Calculated properties

wurtzite-type AlN with strontium substituted on 12.5% and titanium on 12.5% of the cation sites, 0 GPa, Al36Sr6Ti6N48 quasirandom supercell, single configuration | r2SCAN | open-circuit LA velocity along c, vL^D 8.97 km/s
GaP(001)-(2×2):H, reaction As2(g) → As2* (adsorption of a growth species), one H on each dimer, 1.18 nm² cell | HSE06-D3(BJ)//r2SCAN+rVV10 (remark: its k-points omit Γ, so the gap may be too wide) | calculated gap of the thin slab with its surface states (before adsorption) 2.46 eV | highest occupied level of the slab (before adsorption, relative to vacuum) -5.35 eV | lowest unoccupied level of the slab (before adsorption, relative to vacuum) -2.90 eV | calculated gap of the thin slab with its surface states (with the molecule adsorbed) 1.59 eV | highest occupied level of the slab (with the molecule adsorbed, relative to vacuum) -5.25 eV | lowest unoccupied level of the slab (with the molecule adsorbed, relative to vacuum) -3.66 eV
Al on the Sc sublattice at the Σ5 (310)[001] symmetric tilt GB of Cu3Au-type Al3Sc, one antisite atom per 1.06 nm² | RPBE (remark: not checked against measurements) | solute binding energy at the most stable site relative to a substitutional site in bulk Al3Sc, negative if bound -0.78 eV
amorphous In-Ga-Zn-O (In:Ga:Zn = 4:2:3), O atom (neighbours Ga at 1.81 Å (which has 4 O), Ga at 1.87 Å (4 O), Ga at 1.91 Å (4 O); 2.42 Å from the defect) at an O vacancy (charge +2; the missing O was bonded to 2 In and 2 Ga; nearest metals Ga at 2.3 Å, In at 2.3 Å, Ga at 2.6 Å, In at 2.6 Å and In at 3.4 Å) | r2SCAN ΔSCF (remark: not checked against measurements; a learned potential made the glass; without the cell's charged background, about 0.2 eV higher per unit of positive charge) | EB(O 1s) − ⟨EB(O 1s, defect-free film)⟩ 1.48 eV
bare cubic TaN(100), distorted, surface Ta atom (bonded to 5 N, and to C of the adsorbate; 0.7 Å below the adsorbate-free surface's top heavy atom) beside reacted SiMe3(NHSiMe3) (split into C3H10NSi (on Ta) and C3H9Si (on Ta)), coverage 0.65 per nm² | PBEsol ΔSCF on r2SCAN+rVV10 geometries (remark: its lab check passed, but had no case like this; the thin slab distorts; the surface is metastable, as it has a lower form; the slab is probably too thin, so it may be 0.4 eV off; other products may be lower) | binding energy offset of the tantalum 4f7/2 photoemission peak from the substrate's own peak -0.12 eV
Pca2_1 HfO2 (001) slab in vacuum (8 cation layers), c as the polar axis, unpassivated, surface polarity assigned as cleaved | LDA on r2SCAN+rVV10 geometries (remark: not checked against measurements; the film left that phase as it relaxed, and what it became depends on the search) | surface excess energy per unit area relative to the parent crystal, averaged over both sides 1.755 J/m^2 | ΔE vs. bulk monoclinic (P21/c) 407.3 meV per cation | E_vac(P+ face) − E_vac(P− face) 0.00 eV
clean CoSi2(111) surface with Si-Co-Si trilayer termination, tetrakis(dimethylamido)hafnium adsorbed, in-plane cell area 1.10 nm² | transition-state theory on r2SCAN+rVV10 (remark: not checked against measurements) | Ea(molecular desorption, 250 °C) in the Arrhenius rate law 3.69 eV | log10(A_des / s⁻¹) for molecular desorption at 250 °C 24.9 | log10[k_des,mol (s⁻¹)] at 150 °C -19.0 | log10[k_des,mol (s⁻¹)] at 250 °C -10.6 | log10[k_des,mol (s⁻¹)] at 350 °C -4.9 | log10[k_des,mol (s⁻¹)] at 450 °C -0.9
clean monoclinic WO3(001), ordered monolayer of the amine C18H39N (R-NH2 → RNH2*, R = octadecyl), molecular coverage 3.69 nm⁻², 2 per periodic cell | optB88-vdW on rev-vdW-DF2 geometries (remark: not checked against measurements) | average reaction energy per adsorbate (uncoated surface and gas as reference, negative = favourable) -3.68 eV
bare α-Al2O3(0001), ordered monolayer of the phosphonic acid C4H11O3P (R-PO(OH)2 → RPO3H* + H*, R = butyl, H* on a surface anion), 5.11 molecules per nm², 1 per cell | BEEF-vdW on rev-vdW-DF2 geometries (remark: not checked against measurements; protons moved, so the layer isn't quite the equation's product; includes a rearrangement of the surface) | average reaction energy per adsorbate (uncoated surface and gas as reference, negative = favourable) -2.99 eV
C out-diffusion at the Nb(110) surface, 1.6 × 10¹⁴ C atoms/cm², migration from the most favorable site 2.15–4.3 Å deep to the most favorable one no deeper than 2.15 Å | RPBE + harmonic transition-state theory on rescaled rev-vdW-DF2 geometries and vibrations | lg(k/s⁻¹) at 200 °C -5.0 | lg(k/s⁻¹) at 300 °C -1.8 | lg(k/s⁻¹) at 400 °C 0.4
reaction MoO2(acac)2* → MoO2(acac)* + acac* on Mo(321), acac: acetylacetonate | optB88-vdW//rev-vdW-DF2 (remark: the same calculation in rev-vdW-DF2 missed its lab check; the barrier may be far too high, as the path may not begin at the reactant's lowest pose; the saddle is mainly another motion than the bond's breaking) | forward activation barrier from the adsorbed reactant 1.09 eV | saddle-point energy with respect to the gaseous reactant -5.45 eV
solid Cu2(iPr-guan)2, molecular crystal, space group C2221, 2 formula units per primitive cell | rev-vdW-DF2 | volumetric mass density 1.314 g cm⁻³ | minimum lattice parameter, min(a, b, c) 9.844 Å | intermediate unit cell dimension 11.272 Å | maximum cell length 21.309 Å
the gas-phase dissociative electron attachment e⁻ + SOBr → SO⁻ + Br | ωB97M-V//ωB97X-D3(BJ) (remark: not checked against measurements) | thermochemical onset at 0 K 0.61 eV
amorphous Ta2O5 with 4.7 OH per nm², reaction O-H* + Ru(tmm)(CO)3 → O-Ru(CO)3(tmm·H)* (Ru(tmm)(CO)3 = tricarbonyl(trimethylenemethane)ruthenium) at a full inhibitor layer of aniline (bound by aniline + OH* → C6H6N* + H2O; 3.9 per nm²), less one molecule per cell,, 1.27 nm² cell, gas at 10 Pa | transition-state theory on r2SCAN+rVV10 (remark: not checked against measurements; one patch of a glass that a learned potential made; the slab has a lower form; with estimated vibrations) | Ea(from adsorbed state, 250 °C) in the Arrhenius rate law 1.15 eV | log10 of the prefactor of the reaction from the adsorbed state in s⁻¹ at 250 °C 12.3 | log10 of the surface reaction rate constant relative to the adsorbed state, k in s⁻¹, T = 250 °C 1.2 | log10(k_rev/s⁻¹) at 250 °C 2.1 | log10 of the gross forward rate per site in s⁻¹ at 250 °C, not corrected for the reverse reaction -7.2
InGaZnO4 in the amorphous phase, O atom (bonded to 1 Ga and 3 Zn; 3.80 Å from the defect) at interstitial H (charge -1; as a hydroxyl; nearest metals Zn at 2.2 Å, Zn at 2.4 Å, In at 2.8 Å, Ga at 2.9 Å and Zn at 3.1 Å) | LAK on r2SCAN geometries (remark: such values missed their lab check; a learned potential made the glass; metals trap two of the electrons, and in HSE06 such forms are almost never as stable as charge +1; includes a lasting rearrangement of the glass) | oxygen-17 quadrupolar coupling C_Q -2.75 MHz
intermediate of the gas-phase oxidative addition Ru(chd)(CO)2 + H2 → RuH2(chd)(CO)2, singlet, with both the old and the new bonds; chd: 1,3-cyclohexadiene | ωB97X-D3(BJ) | H–H distance (breaking bond) 0.87 Å | Mayer bond order of the H-H bond cleaved in the reaction 0.61 | Ru–H separation for the bond created by the reaction 1.76 Å | Mayer bond index of the Ru-H bond that the reaction creates 0.34
4H polytype of SiC (P6₃mc) with nitrogen substituted for 2.08% of its silicon atoms (1.0×10²¹ dopants per cm³), periodically repeated neutral dopants, h site coordinated by 4 C, r2SCAN lattice constants of the pristine host, site symmetry 3m, no SOC | TASK on r2SCAN geometries (remark: not checked against measurements; another form is close in energy, and other methods may prefer it) | calculated majority-spin in-gap impurity band centroid above the valence band edge 1.10 eV | calculated lower edge of the majority-spin in-gap impurity band relative to the VBM 1.09 eV | calculated upper edge of the majority-spin impurity band in the gap, measured from the valence band maximum 1.11 eV | degree of filling of the spin-majority impurity band in the forbidden gap 100 % | dopant (N) contribution to the spin-majority defect band in the gap 34 % | degree of localisation of the majority-spin in-gap impurity band on the atoms neighbouring N 33 %
a-In-Ga-O (cation ratio In:Ga = 2:1), O atom (bonded to 2 In and 1 Ga at 1.85 to 2.25 Å), quenched structure 1, no defects | r2SCAN (remark: such values missed their lab check; a learned potential made the glass) | oxygen-17 quadrupolar coupling C_Q -2.45 MHz | η (EFG) 0.66
iPrOH adsorbed on amorphous SiO2 with 4.1 OH per nm², adsorbed without dissociation, 0.69/nm² | r2SCAN+rVV10 (remark: one small patch, and a learned potential made the glass; the surface is metastable, as it has a lower form) | O-H(surf)···O hydrogen bond length (shortest, H···O) 1.59 Å | maximum change in C–O bond length upon adsorption 0.018 Å | maximum change in O–H bond length upon adsorption 0.011 Å
the gas-phase ion-pair formation e⁻ + TeOCl → TeCl⁺ + O⁻ + e⁻ | B2GP-PLYP-D3(BJ)//ωB97X-D3(BJ) (remark: not checked against measurements) | thermochemical onset at 0 K 10.98 eV
amorphous In-Zn oxide (In:Zn = 1:5), O atom (bonded to 4 Zn; 3.05 Å from the defect) at interstitial H (charge -1; as H on metal; nearest metals Zn at 1.6 Å, Zn at 1.7 Å, Zn at 2.4 Å, Zn at 2.6 Å and Zn at 3.1 Å) | r2SCAN (remark: such values missed their lab check; a learned potential made the glass; usually not the lowest form at this charge; the sign means little, as η is near 1) | oxygen-17 quadrupolar coupling C_Q 2.07 MHz | η (EFG) 0.97
interstitial F at the coincidence interface of B20 CoSi(001) with Ta-terminated WC-type TaN(0001), one solute atom per 1.54 nm², matched at 8:21 surface cells, rotated by 0°, TaN strained by -0.5% and -1.5% | r2SCAN (remark: this method missed its lab check; an idealized interface, with no sites tried inside the TaN; may not be fully relaxed; the host has moments that may be an artifact; the interface was relaxed in a higher electronic state; the conductor would break within itself first) | change in Griffith work of interfacial separation per solute atom (Rice-Wang, negative if embrittling), solute on the CoSi fracture surface -2.32 eV | change in work of separation per unit area, solute on the CoSi fracture surface -0.24 J/m^2
gaseous ZrF4(PH3)⁻, doublet, anion of: tetrafluoro(phosphine)zirconium | ωB97X-D3(BJ) | length of the shortest bond between central Zr and ligand F 1.982 Å | longest center-to-ligand Zr–F distance 1.992 Å | Zr-P internuclear distance 2.694 Å | narrowest F–Zr–F angle 93 degrees | ∠(F–Zr–F)_max 156 degrees | smallest angle between Zr–F and Zr–P bonds at the same Zr atom 81 degrees
ZrO2 (zirconia) in Pca2_1, #29, As interstitial (As_i) | HSE06 (remark: the guest may have taken a host atom's site; this charge state isn't settled) | nearest-neighbor As-Zr distance (charge state -3) 2.48 Å